DFT results

interstitial O near the interface of amorphous La2O3 on amorphous SiO2, 2.0 Å into the amorphous SiO2 from interface 1, bonded to 1 La + 1 O + 1 Si at charge 0, bonded to 2 Si at charge -2 by HISS (remark: one site in one model; a metastable level in HSE06; the defect moves or rebonds away from this site; not converged with the cell's size; its depth differs with its charge; the same calculation in HSE06 missed its lab check) → thermodynamic transition level ε(0/-1) relative to the valence band maximum of amorphous La2O3 2.39 eV